zircon (ZrSiO4), vacancy–Y defect pair (V_O–Y_Zr), charge 0, spin 1/2, about Cs symmetry, nucleus: Zr with 7 O at 2.08 to 2.25 Å, 3.14 Å from the atom with the most spin; DFT-HSE06 (remark: this charge is never the stable one; the isotropic part lacks core polarization); ⁹¹Zr dipolar hyperfine term T (A∥ = a_iso + 2T) -2.72 MHz
Co(acac)3 adsorbed on Co/Si-terminated CoSi(100) precovered with 5.1 Cl per nm², 1.56 nm² cell, acac: acetylacetonate; rev-vdW-DF2; q_ads (Bader) 0.19 e; ΔΦ (after minus before adsorption) -0.70 eV; top harmonic vibrational frequency of the adsorbed species 3117 cm⁻¹